DFT results

Cd₃HgTe₄ (P3m1), (112̄0)-oriented surface, film 9.2 angstroms in thickness by HSE06 => E_vac − E_VBM 5.8 eV
Bi₄Mg₄Pd₅ (R3m) by PET-OMat-S (machine-learned potential) => single-crystal elastic constant C44 18.96 GPa, νH 0.378
BaBiHMg (P4/nmm), (100)-oriented surface, film 9.4 angstroms in thickness by r2SCAN => electron affinity 2.0 eV
Pd₄Sn (Fdd2) by HSE06 (remark: doubtful: it includes the strain energy of another functional's geometry) => E_f -0.5 eV atom⁻¹
Sc2SnN (R-3m), (11-20) surface, 6.5 Å film by PBEsol => density of states within about 0.2 eV of the Fermi energy 0.686 states/eV per atom
MnNb₄Ta₃ (P4/mmm) by r2SCAN (remark: doubtful: a missing or small moment may come from starting with too little spin, or none) => E_f 0.0 eV atom⁻¹
In₃Ir₄O₁₄Y (R3̄m) by SevenNet-l3i5 (machine-learned potential) => VRH shear modulus G 79.14 GPa, Young's modulus (Voigt–Reuss–Hill average) 207.9 GPa, ω_max(Γ) of the simulation cell 681.3 cm^-1, formation energy referenced to the Fd3̄m phases of Y₂Ir₂O₇ and In₂Ir₂O₇ 3.372 meV per atom, νH 0.314, longitudinal acoustic velocity (polycrystalline average) 5.673 km/s
LaIrSbO (P4/nmm), (100) surface, 8.4 Å film by r²SCAN+D3(BJ)-ATM => calculated energy gap 0.0 eV
Au₃O₆Tl (C2/m) by r²SCAN+rVV10 => calculated maximum gap around the Fermi energy 1.260 eV, calculated HOMO-LUMO gap 1.260 eV
V4GaGeC2 (P-6m2), (11-20) surface, 7.3 Å film by HSE06 => density of states within about 0.2 eV of the Fermi energy 0.466 states/eV per atom
Ba₇BiO₂Sb₂ (I4/mmm), neutral Sb vacancy defect, 24-site supercell by optPBE-vdW (remark: doubtful) => density of states within about 0.4 eV of the Fermi energy 0.590 states/eV per atom
AuBa₂BrO₂ (R3̄m), (112̄0)-oriented surface, film 6.4 angstroms in thickness by SCAN+rVV10 => calculated energy gap 2.2 eV
BiMg₁₄Nb (P6̄m2), neutral Mg vacancy defect (next to 10 Mg and 2 Nb), 48-site supercell by PBEsol => density of states within about 0.4 eV of the Fermi energy 0.506 states/eV per atom
ZrTaIr2 (P4/mmm), neutral Ir-on-Zr antisite, 32-atom cell, from the pure elements by PET-OMAD-S (machine-learned potential) => defect formation energy -0.2 eV
Zn2SSe (P1) by r2SCAN => a-axis length 3.904 Å, unit cell dimension b 3.904 Å, lattice constant c 19.33 Å
TaPt14Cu (P4/mmm) by EAM (force field) => incompressibility 264 GPa
BaIn₂Te₄ (P4/nbm) by r²SCAN+D3(BJ)-ATM (remark: doubtful) => me* 0.27 m₀
NbV₂ (Fd3̄m), Mo-for-Nb substitution, 1 of 8 replaced by r2SCAN => density of states within about 0.4 eV of the Fermi energy 1.216 states/eV per atom
FeGe₃Mn₄ (P3̄1m), neutral Fe vacancy defect, 32 atoms per supercell, pure elements as reference by r2SCAN => defect formation energy 0.6 eV
Ag₂BeS₄Sn (I4̄) by PBEsol => elastic-constant Debye temperature TD 260.2 K
AlAsGa₂Sb₂ (P2), Sn-for-Sb substitution (site 3 of 3), 1 of 8 replaced by HSE06 => calculated HOMO-LUMO gap 0.000 eV
Al₃P₂Sb (Imm2), neutral antisite Sb on the P sublattice, 54 atoms per supercell, pure elements as reference by PET-OMat-S (machine-learned potential) => defect formation energy 1.2 eV
Co₂Fe₃Mn₂ (C2/m), (110)-oriented surface, film 7.6 angstroms in thickness by HSE06 (remark: doubtful: it includes the strain energy of another functional's geometry) => surface energy per unit area 2.0 J m-2
Si₂Y (P6/mmm), Ir-for-Si substitution, 1 of 24 replaced by SevenNet-l3i5 (machine-learned potential) => substitution energy -2.5 eV
K2BaCuN6O12 (Fmmm), neutral K vacancy, 44-atom cell by r²SCAN+D3(BJ) => total spin moment per cell 3 Bohr magnetons, largest atomic spin magnetic moment 0.655 Bohr magnetons
AlPt₂, (100) thin film, thickness of about 11 Å, with substitution of the outermost Pt by Ir by HISS => density of states within about 0.2 eV of the Fermi energy 0.372 states/eV per atom
Na3Ba3AsSb2, (10-10) film, about 7 Å thick (on the ordered crystal's own axes), with Sr for the outermost Ba by HSE06 => electron affinity 2.9 eV
B₄CoFe₂La₂Pt (C222) by LDA (remark: doubtful: the average over energy may be far from the value at the Fermi level itself, and can even change the other way) => density of states within about 0.4 eV of the Fermi energy 0.475 states/eV per atom
AsHfRh (Pnma), neutral As vacancy defect, 24 atoms per supercell, pure elements as reference by MACE-MPA-0 (machine-learned potential) => defect formation energy 2.3 eV
Al₅Co₆Ta (Cmmm) by MACE-MPA-0 (machine-learned potential) (remark: without LO-TO splitting) => highest-frequency Γ mode without LO–TO splitting 358 cm^-1
As₃La₂NiRh₄ (C222), Ge-for-As substitution (4-fold site), 1 of 9 replaced by PBEsol (remark: doubtful: it relaxed to a cell whose proportions differ from the given one's by over 8%) => substitution energy 0.4 eV
CuRhTi₆ (Fmmm), Ni-for-Cu substitution, 1 of 4 replaced by PBEsol => substitution energy -0.6 eV